Calculated properties

Task: estimate the r2SCAN result for an O atom (bonded to 1 In, 1 Ga and 2 Zn at 1.91 to 2.14 Å) in amorphous InGaZnO4 of low density (4.75 g/cm³) (defect-free, quenched sample 2) (remark: such values missed their lab check; a learned potential made the glass; the sign means little, as η is near 1).
Answer: C_Q(¹⁷O) -1.35 MHz and asymmetry η<sub>Q</sub> of the quadrupole coupling tensor 0.97

Task: estimate the HSE06 result for an oxygen divacancy in m-HfO<sub>2</sub> (lowest-energy structure taken separately for each charge) (remark: the pair may not be bound; an unsure charge correction; its two charges lie on unlike sites or axes; not checked against measurements).
Answer: d(E<sub>T</sub> − E<sub>V</sub>)/dp, +4/+3 level -41 meV/GPa and ∂(E<sub>CBM</sub> − ε(+4/+3))/∂P 42 meV/GPa

Q: What does RPBE//rev-vdW-DF2 give for cyclo[C(CH<sub>2</sub>CH<sub>3</sub>)CH<sub>2</sub>CH<sub>2</sub>CH<sub>2</sub>CH<sub>2</sub>]* → cyclo[C(CH<sub>2</sub>CH<sub>3</sub>)CH<sub>2</sub>CH<sub>2</sub>CH<sub>2</sub>CH]* + H* on Ru(0001) (remark: the saddle is mainly another motion than the bond's breaking)?
A: The intrinsic activation energy of the surface step, from the adsorbed reactant is 0.13 eV.

Task: estimate the r2SCAN+rVV10 result for a surface Si atom (bonded to 5 N, and to F of the adsorbate; 3.0 Å below the adsorbate-free surface's top heavy atom) beside reacted NF3 (split into N2 (with N from the slab, with no bond to the surface), 2 × F (on Si) and HF (with H from the slab, with no bond to the surface)) on amorphous Si3N4 with 4.3 NH2 and 4.3 NH per nm² (coverage 0.86 per nm²) (remark: one small patch, and a learned potential made the glass; the surface is metastable, as it has a lower form; other products may be lower).
Answer: shortest Si-N bond distance 1.74 Å, length of the longest silicon–nitrogen bond 2.20 Å and distance from surface Si to the bonded F atom of the adsorbate 1.75 Å

Q: What does RPBE//rev-vdW-DF2 give for the reaction SiI3CH3* → SiI2CH3* + I* on Si-terminated ZrSi2(021) (axes c < a < b) (remark: not checked against measurements)?
A: The ΔE of reaction with adsorbates at infinite separation is -1.61 eV.

Q: What does PBEsol on rescaled r2SCAN geometries give for an unsupported 0.8-nm-thick nanosheet with (0001) faces, made of MoP (P-6m2) (thickness 5 atomic layers, two Mo-terminated surfaces, plus an ordered top-side O adlayer, areal density 5.5 at./nm², T = 300 K, I ∥ [11-20]) (remark: not checked against measurements)?
A: The ballistic conductance per unit width for a Fermi level shift of -0.2 eV is 7.60 G₀/nm, the ballistic conductance per unit width for a Fermi level shift of -0.1 eV is 7.18 G₀/nm, the ballistic conductance per unit width for a Fermi level shift of +0.1 eV is 5.20 G₀/nm and the ballistic conductance per unit width for a Fermi level shift of +0.2 eV is 4.70 G₀/nm.

Q: What does r2SCAN-D4//ωB97X-D3(BJ) give for the reactant complex of the gas-phase ligand exchange Cu(acac)2 + SiH2Cl2 → Cu(acac)Cl + SiH2ClOC(CH3)(CHC(CH3)(O)) (doublet; acac: acetylacetonate) (remark: not checked against measurements)?
A: The enthalpy relative to the separated reactants at 298 K is -23.7 kJ mol⁻¹.

Task: estimate the r2SCAN result for Hf<sub>0.5</sub>Zr<sub>0.5</sub>O<sub>2</sub> (Pca2₁) doped with Ti at 6.25% of the cation sublattice ((001) layer under equibiaxial strain of +1%, one Hf<sub>15</sub>Zr<sub>15</sub>Ti<sub>2</sub>O<sub>64</sub> special quasi-random cell, domain-wall-free switching through Pbcm with oxygen displaced across the cation layers) (remark: not checked against measurements).
Answer: ferroelectric switching energy barrier 163.0 meV per formula unit, E<sub>reversed</sub> − E<sub>initial</sub> (dopants fixed in place) 0.8 meV per formula unit and half the switched polarization along c 74.1 μC/cm²

Q: What does ωB97M-V//ωB97X-D3(BJ) give for gaseous MoCl3(PMe3)2⁻ (triplet, anion of: trichlorobis(trimethylphosphine)molybdenum) (remark: the singlet is spin-contaminated, so the true gap is probably about twice this)?
A: The E<sub>el</sub>(S = 0) − E<sub>el</sub>(S = 1) is 0.31 eV.

Q: What does r2SCAN+rVV10 give for a free-standing (110) film of 10 cation layers cut from zinc blende (F-43m) AlN (4.4 × 4.4 × 4.4 Å cell setting, 2×2 lateral supercell, uptake of 3 HF per 54 Å² of each surface) (remark: not checked against measurements)?
A: The deviation of the cation interplanar spacing d_1,2 from its bulk value (planes indexed from the surface, averaged over the two film surfaces) is -2.2 %, the deviation of the cation interplanar spacing d_2,3 from its bulk value (planes indexed from the surface, averaged over the two film surfaces) is 0.3 %, the deviation of the cation interplanar spacing d_3,4 from its bulk value (planes indexed from the surface, averaged over the two film surfaces) is -0.1 %, the deviation of the cation interplanar spacing d_4,5 from its bulk value (planes indexed from the surface, averaged over the two film surfaces) is 0.0 % and the deviation of the cation interplanar spacing d_5,6 from its bulk value (planes indexed from the surface, averaged over the two film surfaces) is 0.0 %.

Task: estimate the r2SCAN+rVV10//rev-vdW-DF2 result for the reaction Al(CH3)3* → Al(CH3)2* + CH3* on Mo(110) precovered with 5.3 Br per nm² (1.12 nm² cell) (remark: the same calculation in rev-vdW-DF2 missed its lab check on clean surfaces' barriers; the layer rearranges into a higher form than its reference, and a lower one may exist; an adsorbed state may be short-lived).
Answer: intrinsic activation energy of the surface step, from the adsorbed reactant 0.21 eV

Q: What does r2SCAN+rVV10 give for wurtzite AlN with Mg on 16.7% of the cation sites and Si on 16.7% of the cation sites (stress-free, one quasi-random Al32Mg8Si8N48 cell, single domain)?
A: The clamped-ion e33 is -0.42 C/m2, the ion-relaxation contribution to e33 is 1.86 C/m2 and the C33 at fixed internal atomic coordinates is 466 GPa.

Q: What does rev-vdW-DF2 give for the reaction CH3* → CH2* + H* on Ir(111) (remark: not checked against measurements)?
A: The ΔE of reaction with adsorbates at infinite separation is -0.09 eV.

Q: What does RPBE-D3//r2SCAN+rVV10 give for atomic Cl adsorbed on α-cristobalite SiO2(101) with 4.9 single silanols per nm² (coverage 0.61 per nm²) (remark: the same calculation in r2SCAN+rVV10 missed its lab check)?
A: The adsorption energy E<sub>ads</sub> (negative = exothermic) is -0.42 eV and the adsorption energy per half Cl<sub>2</sub> molecule consumed, free Cl<sub>2</sub> as reference is 0.88 eV.

Task: estimate the a collision-limit estimate on ωB97M-V//PBE0-D3(BJ) result for the gas-phase reaction SiH2(NEt2)2 → SiH(NEt2)2 + H (remark: not checked against measurements).
Answer: maximum possible log10 k∞ at 200 °C, k∞ in s⁻¹ -26.6, maximum possible log10 k∞ at 300 °C, k∞ in s⁻¹ -19.0 and maximum possible log10 k∞ at 400 °C, k∞ in s⁻¹ -13.7

Q: What does B3LYP-D4/C-PCM give for TS2 (Si(OSiH<sub>3</sub>)(OH)<sub>2</sub>-OSiH<sub>3</sub> + HF, Si–O cleavage, SiO<sub>2</sub> cluster model, aq.) (no further explicit waters, etchant at 1 mol/L, associative path; at this point: Si-O breaks and H transfer)?
A: The Si–O(leaving group) distance is 1.900 Å and the magnitude of the imaginary vibrational frequency is 1339 cm⁻¹.

Task: estimate the rev-vdW-DF2 result for the reaction H2* + F* → HF* + H* on Mo/Si-terminated tetragonal MoSi2(110) (remark: this method missed its lab check).
Answer: transition-state energy relative to the separately adsorbed reactants 1.12 eV

Q: What does r2SCAN give for a Zn atom (bonded to 4 O; 2.86 Å from the defect) at an O vacancy (charge +2; the missing O was bonded to 1 Ga and 2 Zn; nearest metals Ga at 1.9 Å, Zn at 2.9 Å, Ga at 2.9 Å, Zn at 3.0 Å and Zn at 3.1 Å) in amorphous oxide of Ga and Zn in the atomic ratio 2:1 (remark: such values missed their lab check; a learned potential made the glass)?
A: The ⁶⁷Zn NQCC (C_Q) is -28.0 MHz and the asymmetry η<sub>Q</sub> of the quadrupole coupling tensor is 0.73.

Task: estimate the r2SCAN+rVV10 result for the reaction O-H* + Ru(EtCp)(NC4H4) → O-Ru(NC4H4)* + EtCpH (Ru(EtCp)(NC4H4) = (ethylcyclopentadienyl)(pyrrolyl)ruthenium) on monoclinic ZrO<sub>2</sub>(-111), hydroxylated (4.5 bridging OH per nm²) (1.33 nm² surface unit cell).
Answer: Bader charge on the reacting H atom in the transition state 0.35 e and Bader charge on the reacting Ru atom in the transition state 0.90 e

Task: estimate the LAK on r2SCAN geometries result for 4H-SiC (P63mc) with N on 2.78% of the C sites (1.3×10²¹ cm⁻³) (periodic array of neutral dopants, site beside 4 Si (hexagonal), at the undoped r2SCAN lattice, site symmetry 3m, no spin-orbit coupling) (remark: not checked against measurements; another form is close in energy, and other methods may prefer it).
Answer: Fermi-surface band velocity as a fraction of the undoped band's, corrected for folding by the dopant superlattice 0.96, spectral weight of the band crossing E<sub>F</sub> after unfolding 91 %, projection of the band onto N atoms at the Fermi surface 2.5 % and contribution of the replaced host atom to the band at the Fermi surface before doping 0.7 %

Q: What does LDA on r2SCAN geometries give for slip by 1/2[11-1] on (112) in W (Im-3m) (remark: not checked against measurements)?
A: The γ<sub>us</sub> (normal relaxation only) is 1891 mJ/m².

Task: estimate the r2SCAN result for Ag at the coincidence interface of Cu(111) with β-Si3N4(0001) (one solute atom per 0.50 nm², matched at 9:1 surface cells, rotated by 0°, Si3N4 strained by -0.3% and -0.3%) (remark: this method missed its lab check; an idealized interface, with no sites tried inside the Si3N4; may not be fully relaxed; the conductor would break within itself first; the fracture surfaces are metastable; includes a transfer of charge that parted faces wouldn't have).
Answer: Rice-Wang change in cleavage work per impurity atom (negative when embrittling), impurity left on the Si<sub>3</sub>N<sub>4</sub> side of the cleaved interface 0.27 eV and change in interfacial work of separation ΔW<sub>sep</sub> per area, solute on the Si<sub>3</sub>N<sub>4</sub> side after fracture 0.09 J m-2

Q: What does PBEsol ΔSCF on HSE06 geometries give for an O atom (bonded to 1 Al at 1.88 Å and 2 Zr at 2.05 to 2.14 Å; 2.8 Å from the defect's centre; 1.7 Å into the amorphous ZrO2 from the interface) at an O vacancy (charge +2; 3.1 Å into the amorphous ZrO2 from the interface) in a stack of amorphous ZrO2 on amorphous Al2O3 (remark: atoms' shifts narrowly missed their lab check; one small model of the interface; includes a wider rearrangement of the stack)?
A: The O 1s BE shift vs. the same atom without the defect is 0.71 eV, the initial-state O 1s binding energy shift relative to the same atom in the defect-free structure is 0.73 eV and the final-state component of the O 1s CLS vs. the same atom in the defect-free cell is -0.02 eV.

Q: What does PBEsol + a wind-force scattering model give for the jump of one matrix osmium atom into an adjacent vacant osmium site in Al<sub>3</sub>Os<sub>2</sub> (I4/mmm) (migration path of 3.03 Å, initial-to-final site vector (0, 0, 0.21) in crystal coordinates) (remark: the same calculation in r2SCAN missed its lab check; its sign is often wrong in transition metals)?
A: The K (= Z*<sub>w</sub>·ρ, j ∥ jump direction, negative along the electron flow) is -224 uOhm cm.